[HSE06] CsKLi2TiSe4 (P2): mean bond length at the K site for 14-fold coordination = 3.883 angstrom, mean bond length at the Cs site for 14-fold coordination = 3.936 angstrom